DFT results

Ba3GaSb3(001) (Cmce, orthorhombic)
functional: learned potential, on a structure that it relaxed and DFT didn't
ΔE_S* (MLFF energy and relaxation, not DFT-relaxed): -1.16 eV